Mn6CuZnN2 in P4/mmm
functional: SevenNet-0 (machine-learned potential)
remark: without LO-TO splitting
highest Γ-point phonon frequency: 555 cm-1

HfZrTiN3 in P3m1, -1.2% biaxial strain in the (0001) plane
functional: r²SCAN
mean density of states in a window of roughly ±0.2 eV centred on E_F: 0.336 states/eV per atom
ΔE vs. the undeformed cell: 4.867 meV per atom
average in-plane stress (tensile positive): -5.803 GPa

trigonal WVSSe₃ in P3m1, constrained to the TaWSSe₃ lattice
functional: PBE+D3(BJ)
net magnetization: 0.15 μB per atom

orthorhombic AuCsSe in Cmcm, ε_biax = +2.25% in the (001) plane
functional: PBE+SOC
hole effective mass (harmonic mean over directions): 0.840 m_e

IrPtSi2 in P21/m, +1.5% biaxial strain in the (100) plane, other dimensions held
functional: PBEsol
mean density of states in a window of roughly ±0.2 eV centred on E_F: 0.138 states/eV per atom
ΔE vs. the undeformed cell: 9.513 meV per atom
average in-plane stress (tensile positive): 6.815 GPa

MnFeCo2Ni4 in Pmm2
functional: PBEsol
mean density of states in a window of roughly ±0.2 eV centred on E_F: 0.986 states/eV per atom
spin polarisation near the Fermi level: -8.61 %
largest on-site spin moment: 2.908 Bohr magnetons

trigonal MoWN₂ in P3m1, ε_biax = +2% in the (101̄0) plane
functional: r²SCAN
mean density of states in a window of roughly ±0.2 eV centred on E_F: 0.667 states/eV per atom

W6AlSiC4 in P-6m2
functional: PBE
mean density of states in a window of roughly ±0.4 eV centred on E_F: 0.604 states/eV per atom

rhombohedral MoNb₃O₆ in R3, ε_biax = +1% in the (0001) plane
functional: r²SCAN
cell volume per atom: 11.4 A^3/atom

tetragonal NbTiO₄ in I4̄m2, ε_biax = +2.4% in the (001) plane
functional: RPBE
calculated bandgap: 0.00 eV

D03 GaFe₃
functional: PBE
enthalpy of formation: -0.10 eV/atom

orthorhombic SnGaCu₆ in Pmm2
functional: PET-OMAD-S (machine-learned potential)
bulk modulus B_0: 124 GPa

rhombohedral CrAgSSe in R3m, 3 GPa
functional: PBEsol+U
largest on-site spin moment: 3.133 Bohr magnetons

orthorhombic Pb₂MgS₂Se in Imm2
functional: PET-OMat-S (machine-learned potential)
cell volume per atom: 25.2 A^3/atom

orthorhombic NbTa₂C₃ in Immm
functional: MACE-MPA-0 (machine-learned potential)
cell volume per atom: 11.3 A^3/atom

ferroelectric orthorhombic hafnia
functional: PBEsol
remark: doubtful: it includes the strain energy of another functional's geometry
enthalpy of formation: -3.71 eV/atom
experiment: HfO2 (monoclinic, P21/c): formation enthalpy = -1144.7 kJ/mol (298 K)

alpha-quartz SiO2 in P3221, -1.6% biaxial strain in the (0001) plane
functional: PET-OMat-S (machine-learned potential)
ΔE vs. the undeformed cell: 2.068 meV per atom
average in-plane stress (tensile positive): -1.581 GPa

hexagonal LiNaTe₂ in P6₃/mmc
functional: HSEsol
calculated bandgap: 0.64 eV

tetragonal ZrGeO₄ (zirconium germanate) in I4̄m2
functional: PBE
hole effective mass (harmonic mean over directions): 5.378 m_e

monoclinic ZnCd₃Se₂Te₂ in Cm, -3% strain along [001], no Poisson relaxation
functional: r²SCAN
average electron effective mass: 0.10 m_e

hexagonal CuCo in P6̄m2
functional: PBEsol
C12: 174.3 GPa
C13: 103.9 GPa
C33: 329.8 GPa
C44: 54.24 GPa
largest on-site spin moment: 1.563 Bohr magnetons
orientationally averaged unscreened plasma frequency: 6.419 eV

cubic Al₂Ta in Fm3̄m
functional: PBE
remark: without LO-TO splitting
highest Γ-point phonon frequency: 262 cm-1

tetragonal MoSnO₅ in I4mm, 1.5 GPa
functional: HSE06@PBE
calculated bandgap: 3.41 eV

monoclinic NiCoGeSi in P2₁, uniaxial [010] strain of +3%
functional: PET-MAD-S 1.6 (machine-learned potential)
cell volume per atom: 11.6 A^3/atom